Computed values

Compound  Space group  Functional  Result
AgTeSe3  C2/m  r2SCAN+rVV10  Bader volume averaged over Ag sites 21.7 Å³; Bader volume averaged over Te sites 32.2 Å³; Bader volume averaged over Se sites 29.1 Å³
Ba3PaPu2O9  C2/m  r2SCAN+U  Bader volume averaged over Ba sites 24.8 Å³; Bader volume averaged over Pa sites 15.4 Å³; Bader volume averaged over Pu sites 16.9 Å³; Bader volume averaged over O sites 15.2 Å³
Mg3Rh2ZnIn3  P-62m  r2SCAN  Bader volume averaged over Mg sites 6.2 Å³; Bader volume averaged over Rh sites 27.6 Å³; Bader volume averaged over Zn sites 19.6 Å³; Bader volume averaged over In sites 23.8 Å³
CsEuHgTe3  Cmcm  r2SCAN+rVV10  Bader volume averaged over Cs sites 39.0 Å³; Bader volume averaged over Eu sites 20.3 Å³; Bader volume averaged over Hg sites 27.3 Å³; Bader volume averaged over Te sites 46.6 Å³
Rb6AtCl5  C2/m  r2SCAN+rVV10  Bader volume averaged over Rb sites 29.4 Å³; Bader volume averaged over At sites 63.2 Å³; Bader volume averaged over Cl sites 41.2 Å³
Fe7Ga3  C2/m  r2SCAN  Bader volume averaged over Fe sites 11.9 Å³; Bader volume averaged over Ga sites 13.4 Å³
Sc2MnFeGe2  Ibam  r2SCAN  Bader volume averaged over Sc sites 11.7 Å³; Bader volume averaged over Mn sites 13.6 Å³; Bader volume averaged over Fe sites 14.3 Å³; Bader volume averaged over Ge sites 25.5 Å³
Na3DyCl6  P21/c  r2SCAN+rVV10  Bader volume averaged over Na sites 9.5 Å³; Bader volume averaged over Dy sites 14.9 Å³; Bader volume averaged over Cl sites 33.2 Å³
C7H8Br3N  P21/c  r2SCAN+rVV10  Bader volume averaged over C sites 10.0 Å³; Bader volume averaged over H sites 5.3 Å³; Bader volume averaged over N sites 13.5 Å³; Bader volume averaged over Br sites 36.3 Å³
C6H4CuN6O2  P21/m  r2SCAN+rVV10  Bader volume averaged over Cu sites 9.6 Å³; Bader volume averaged over C sites 8.6 Å³; Bader volume averaged over O sites 16.7 Å³; Bader volume averaged over N sites 13.1 Å³; Bader volume averaged over H sites 5.6 Å³
FeSbO2Cl  P1  r2SCAN+U+rVV10  Bader volume averaged over Fe sites 10.6 Å³; Bader volume averaged over Sb sites 18.9 Å³; Bader volume averaged over O sites 12.7 Å³; Bader volume averaged over Cl sites 25.3 Å³
platinum monoboride (PtB)  R-3m  r2SCAN  Bader volume averaged over Pt sites 17.5 Å³; Bader volume averaged over B sites 5.8 Å³